DFT results

| Crystal | Space group | System | Theory | Result |
|---|---|---|---|---|
| ordered Mg₀.₂₅Hg₀.₇₅Te | P-43m | - | HSE | theoretical band gap 0.7 eV |
| palladium diselenide | P-3m1 | on the lattice of PdTe2 | r2SCAN+rVV10 | lowest optical phonon at the zone centre (negative if imaginary) 118.8 cm⁻¹ |
| MgZn₂S₂Te | P3m1 | - | GGA-PBEsol | elastic constant C13 37.16 GPa; elastic constant C33 103.2 GPa; elastic constant C44 20.29 GPa; Poisson's ratio (Hill average) 0.323; longitudinal speed of sound in a polycrystal 4.702 km/s; transverse speed of sound in a polycrystal 2.406 km/s |
| Li₄Cu | I4/mmm | - | GGA-PBEsol | theoretical band gap 0.0 eV |
| LuRhAu₂ | P4/mmm | - | PET-OMat-S (machine-learned potential) | shear modulus (Hill average) 52.33 GPa; Young's modulus (Hill average) 139.3 GPa; elastic constant C11 194.7 GPa; elastic constant C12 97.18 GPa; elastic constant C13 114.1 GPa; elastic constant C33 200.7 GPa |
| Cd4Se3Te | Pmm2 | - | HSE | theoretical smallest direct gap 1.286 eV |
| Pb5C2Ge3 | Cm | - | PET-OMat-S (machine-learned potential) | bulk modulus 47 GPa |
| elemental fluorine | C2/m | at 4.5 GPa | r2SCAN+rVV10 | volume 11 Å³/atom |